First-principles data

Si–N bond cleavage by aqueous HF2⁻ in the silicon nitride cluster model Si(NH2)2(OH)-NHSiH3, 2 further explicit waters, etchant at 1 mol/L, associative path; DLPNO-CCSD(T)/CBS//B3LYP-D4 plus ωB97M-V/SMD solvation (remark: this method missed its lab check; probably overstates the barrier, as another protonated group would leave first; ωB97M-V's Si-N barriers are far below those from measured etch rates); Gibbs energy barrier at 25 °C (largest rise from the reactants or any minimum reached first): 72.3 kJ/mol; log10 of the Eyring rate per bond in s⁻¹ (25 °C, 1 mol/L of etchant): 0.1
the aqueous cleavage of the Ge-N bond of GeF3-NHGe(OH)3 (a cluster model of the oxidised surface of a nitride of Ge) by HCl, 3 further explicit waters, etchant at 1 mol/L, its parts already together, an alternative to the lowest path found, associative path; PBE0-D3(BJ)/SMD//B3LYP-D4 (remark: this method missed its lab check; rough, as a constrained structure stands in for a saddle); Gibbs energy barrier at 25 °C (largest rise from the reactants or any minimum reached first): 45.8 kJ/mol
acid hydrolysis of the Si–Br bond in Si(SiH3)3–Br (a cluster model of halogen-etched silicon) by H3O⁺ in aqueous solution, 1 further explicit water, etchant at 1 mol/L, associative path; PBE0-D3(BJ)/SMD//B3LYP-D4 (remark: this method missed its lab check; rough, as its top isn't a saddle; with so few waters the barrier may be far off); Gibbs energy barrier at 25 °C (largest rise from the reactants or any minimum reached first): 123.1 kJ/mol; log10 of the Eyring rate per bond in s⁻¹ (25 °C, 1 mol/L of etchant): -8.8
aqueous hydrolysis of Si(OH)3-OH at the Si–O linkage, 1 further explicit water, in pure water, associative path; PBE0-D3(BJ)/SMD//B3LYP-D4 (remark: this method missed its lab check); Gibbs energy barrier at 25 °C (largest rise from the reactants or any minimum reached first): 101.8 kJ/mol; log10 of the Eyring rate per bond in s⁻¹ (25 °C, in pure water): -5.0
cleavage of the indium-nitrogen (In-N) bond of the InN model cluster InCl2(H2O)-NHIn(OH)2(H2O) by H2O2 in water, the O-O bond of H2O2 remaining whole, 3 further explicit waters, etchant at 1 mol/L, a path on which the metal first binds the new group; ωB97M-V/SMD//B3LYP-D4 (remark: this method missed its lab check; the metal has fewer neighbors than in many solids, so may react far more easily than its film; the metal may hold too few waters; ωB97M-V's barriers on metals are below measured ones; forms with a further bridge, which can be much lower, were left out); Gibbs energy barrier at 25 °C (largest rise from the reactants or any minimum reached first): 61.4 kJ/mol; log10 of the Eyring rate per bond in s⁻¹ (25 °C, 1 mol/L of etchant): 2.0
the aqueous cleavage of the Si-Br bond of Si(SiH3)3-Br (a cluster model of silicon after a halogen's etch) by HF2⁻, no further explicit waters, etchant at 1 mol/L, associative path; ωB97M-V/SMD//B3LYP-D4 (remark: this method missed its lab check; rough, as its top isn't a saddle; with so few waters the barrier may be far off); Gibbs energy barrier at 25 °C (largest rise from the reactants or any minimum reached first): 20.9 kJ/mol; log10 of the Eyring rate per bond in s⁻¹ (25 °C, 1 mol/L of etchant): 9.1; log10 of the second-order Eyring rate constant per bond in L mol⁻¹ s⁻¹ (25 °C, dilute limit): 9.1
oxidation of the Al–N bond in the AlN cluster model Al(OH)2(H2O)-NH2 by Br2 in aqueous solution, 3 further explicit waters, etchant at 1 mol/L, multistep oxidation; ωB97M-V/SMD//B3LYP-D4 (remark: this method missed its lab check; the metal has fewer neighbors than in many solids, so may react far more easily than its film; the metal may hold too few waters; ωB97M-V's barriers on metals are below measured ones); Gibbs energy barrier at 25 °C (largest rise from the reactants or any minimum reached first): 99.3 kJ/mol; log10 of the Eyring rate per bond in s⁻¹ (25 °C, 1 mol/L of etchant): -4.6
F⁻ attack on a SiHF2-GeH3 cluster representing SiGe with Si–Ge bond rupture in aqueous medium, 3 further explicit waters, etchant at 1 mol/L, an alternative to the lowest path found, associative path; DLPNO-CCSD(T)/CBS//B3LYP-D4 plus ωB97M-V/SMD solvation (remark: this method missed its lab check; rough, as a constrained structure stands in for a saddle; ωB97M-V's barriers for Ge and SiGe are far above those from measured etch rates); Gibbs energy barrier at 25 °C (largest rise from the reactants or any minimum reached first): 41.1 kJ/mol
aq. HO2⁻ oxidation of Si(SiH3)(OH)2-SiH3 (Si-Si bond, Si cluster model), 2 further explicit waters, etchant at 1 mol/L, multistep oxidation; r²SCAN-D4/SMD//B3LYP-D4 (remark: this method missed its lab check); Gibbs energy barrier at 25 °C (largest rise from the reactants or any minimum reached first): 26.5 kJ/mol; log10 of the Eyring rate per bond in s⁻¹ (25 °C, 1 mol/L of etchant): 8.2
the aqueous cleavage of the Ge-Ge bond of Ge(GeH3)(OH)F-GeH3 (a cluster model of germanium) by water, 3 further explicit waters, in pure water, associative path; ωB97M-V/SMD//B3LYP-D4 (remark: this method missed its lab check; ωB97M-V's barriers for Ge and SiGe are far above those from measured etch rates); Gibbs energy barrier at 25 °C (largest rise from the reactants or any minimum reached first): 138.0 kJ/mol; log10 of the Eyring rate per bond in s⁻¹ (25 °C, in pure water): -11.4
Ge-H bond oxidation by H2O2 in water (SiGe cluster model Ge(SiH3)2F-H), 3 further explicit waters, etchant at 1 mol/L, an alternative to the lowest path found, one-step oxidation; r²SCAN-D4/SMD//B3LYP-D4 (remark: this method missed its lab check; ωB97M-V's barriers for Ge and SiGe are far above those from measured etch rates); Gibbs energy barrier at 25 °C (largest rise from the reactants or any minimum reached first): 107.7 kJ/mol
aqueous cleavage of the Si-O bond of Si(CH=CH2)(CH3)2-OSiH3 (a cluster model of a silylated oxide or low-k film) by acid hydrolysis with H3O⁺, 3 further explicit waters, etchant at 1 mol/L, direct path with no adduct; ωB97M-V/SMD//B3LYP-D4 (remark: this method missed its lab check; probably too high, as the hydronium must stay beside the bond); Gibbs energy barrier at 25 °C (largest rise from the reactants or any minimum reached first): 91.3 kJ/mol; log10 of the Eyring rate per bond in s⁻¹ (25 °C, 1 mol/L of etchant): -3.2; log10 of the second-order Eyring rate constant per bond in L mol⁻¹ s⁻¹ (25 °C, dilute limit): -3.2
F⁻ attack on a Ge(OH)3-OGe(OH)3 cluster representing GeO2 with Ge–O bond rupture in aqueous medium, 4 further explicit waters, etchant at 1 mol/L, an alternative to the lowest path found, associative path; LC-ωPBE-D3(BJ)/SMD//B3LYP-D4 (remark: this method missed its lab check); Gibbs energy barrier at 25 °C (largest rise from the reactants or any minimum reached first): 67.2 kJ/mol
acidic In–As hydrolysis (cluster: In(OH)2(H2O)-AsH2, model for: InAs, etchant: aq. H3O⁺), 4 further explicit waters, etchant at 1 mol/L, hydrolysis; LC-ωPBE-D3(BJ)/SMD//B3LYP-D4 (remark: this method missed its lab check; the metal has fewer neighbors than in many solids, so may react far more easily than its film; the metal may hold too few waters; ωB97M-V's barriers on metals are below measured ones); Gibbs energy barrier at 25 °C (largest rise from the reactants or any minimum reached first): 74.4 kJ/mol; log10 of the Eyring rate per bond in s⁻¹ (25 °C, 1 mol/L of etchant): -0.2
the aqueous cleavage of the Ge-Si bond of GeH2(SiH3)-SiH3 (a cluster model of SiGe) by HF2⁻, 2 further explicit waters, etchant at 1 mol/L, direct path with no adduct; PBE0-D3(BJ)/SMD//B3LYP-D4 (remark: this method missed its lab check; ωB97M-V's barriers for Ge and SiGe are far above those from measured etch rates); Gibbs energy barrier at 25 °C (largest rise from the reactants or any minimum reached first): 161.8 kJ/mol; log10 of the Eyring rate per bond in s⁻¹ (25 °C, 1 mol/L of etchant): -15.6
Si–N bond cleavage by aqueous HF2⁻ in the silicon nitride cluster model Si(OH)3-NH2, 6 further explicit waters, etchant at 1 mol/L, associative path; LC-ωPBE-D3(BJ)/SMD//B3LYP-D4 (remark: this method missed its lab check; ωB97M-V's Si-N barriers are far below those from measured etch rates); Gibbs energy barrier at 25 °C (largest rise from the reactants or any minimum reached first): 26.6 kJ/mol; log10 of the Eyring rate per bond in s⁻¹ (25 °C, 1 mol/L of etchant): 8.1
the aqueous cleavage of the Ge-Ge bond of Ge(OH)2-Ge on an edge of a ten-atom cage cut from germanium and capped with H, as on a (100) face (a cluster model of germanium) by OH⁻, 3 further explicit waters, etchant at 1 mol/L, associative path; r²SCAN-D4/SMD//B3LYP-D4 (remark: this method missed its lab check; ωB97M-V's barriers for Ge and SiGe are far above those from measured etch rates); Gibbs energy barrier at 25 °C (largest rise from the reactants or any minimum reached first): 60.7 kJ/mol; log10 of the Eyring rate per bond in s⁻¹ (25 °C, 1 mol/L of etchant): 2.2
breaking of the Ti-O bond in a cluster model of TiO2, TiF3-OTi(OH)3, on reaction with H3PO4 in the aqueous phase, 3 further explicit waters, etchant at 1 mol/L, an alternative to the lowest path found, a path on which the metal first binds the new group; PBE0-D3(BJ)/SMD//B3LYP-D4 (remark: this method missed its lab check; the metal has fewer neighbors than in many solids, so may react far more easily than its film; the metal may hold too few waters; ωB97M-V's barriers on metals are below measured ones; forms with a further bridge, which can be much lower, were left out); Gibbs energy barrier at 25 °C (largest rise from the reactants or any minimum reached first): 55.1 kJ/mol
aqueous cleavage of the Si-Ge bond of Si(OH)2-Ge on an edge of a ten-atom cage cut from silicon and capped with H, as on a (100) face, with Si elsewhere (a cluster model of SiGe) by F⁻, 3 further explicit waters, etchant at 1 mol/L, associative path; LC-ωPBE-D3(BJ)/SMD//B3LYP-D4 (remark: this method missed its lab check; ωB97M-V's barriers for Ge and SiGe are far above those from measured etch rates); Gibbs energy barrier at 25 °C (largest rise from the reactants or any minimum reached first): 48.7 kJ/mol; log10 of the Eyring rate per bond in s⁻¹ (25 °C, 1 mol/L of etchant): 4.3
breaking of the Zr-O bond in a cluster model of ZrO2, Zr(OH)F2-OZr(OH)3, on reaction with HCl in the aqueous phase, 3 further explicit waters, etchant at 1 mol/L, its parts already together, a path on which the metal first binds the new group; ωB97M-V/C-PCM//B3LYP-D4 (remark: this method missed its lab check; the metal has fewer neighbors than in many solids, so may react far more easily than its film; the metal may hold too few waters; ωB97M-V's barriers on metals are below measured ones; forms with a further bridge, which can be much lower, were left out); Gibbs energy barrier at 25 °C (largest rise from the reactants or any minimum reached first): 61.6 kJ/mol; log10 of the Eyring rate per bond in s⁻¹ (25 °C, 1 mol/L of preassociated etchant): 2.0
the aqueous cleavage of the Ga-O bond of Ga(OH)2(H2O)-OZn(OH)(H2O)2 (a cluster model of an oxide of In, Ga, Zn or Sn, such as IGZO or ITO) by H2O2 (keeping its O-O bond), 3 further explicit waters, etchant at 1 mol/L, a path on which the metal first binds the new group; ωB97M-V/SMD//B3LYP-D4 (remark: this method missed its lab check; the metal has fewer neighbors than in many solids, so may react far more easily than its film; the metal may hold too few waters; ωB97M-V's barriers on metals are below measured ones; forms with a further bridge, which can be much lower, were left out); Gibbs energy barrier at 25 °C (largest rise from the reactants or any minimum reached first): 36.4 kJ/mol; log10 of the Eyring rate per bond in s⁻¹ (25 °C, 1 mol/L of etchant): 6.4
breaking of the Sc-O bond in a cluster model of Sc2O3, ScF2(H2O)-OSc(OH)2(H2O), on reaction with H3PO4 in the aqueous phase, 3 further explicit waters, etchant at 1 mol/L, an alternative to the lowest path found, a path on which the metal first binds the new group; r²SCAN-D4/SMD//B3LYP-D4 (remark: this method missed its lab check; the metal has fewer neighbors than in many solids, so may react far more easily than its film; the metal may hold too few waters; ωB97M-V's barriers on metals are below measured ones; forms with a further bridge, which can be much lower, were left out); Gibbs energy barrier at 25 °C (largest rise from the reactants or any minimum reached first): 41.4 kJ/mol
aqueous cleavage of the Si-P bond of SiH2(OH)-PH2 (a cluster model of phosphorus-doped silicon) by water (helped by H3PO4), 3 further explicit waters, etchant at 1 mol/L, associative path; r²SCAN-D4/SMD//B3LYP-D4 (remark: this method missed its lab check); Gibbs energy barrier at 25 °C (largest rise from the reactants or any minimum reached first): 67.1 kJ/mol; log10 of the Eyring rate per bond in s⁻¹ (25 °C, 1 mol/L of etchant): 1.0
aqueous-phase reaction of OH⁻ with SiH(SiH3)2-SiH3 (Si cluster model) that breaks the Si-Si bond, 4 further explicit waters, etchant at 1 mol/L, associative path; LC-ωPBE-D3(BJ)/SMD//B3LYP-D4 (remark: this method missed its lab check); Gibbs energy barrier at 25 °C (largest rise from the reactants or any minimum reached first): 75.6 kJ/mol; log10 of the Eyring rate per bond in s⁻¹ (25 °C, 1 mol/L of etchant): -0.5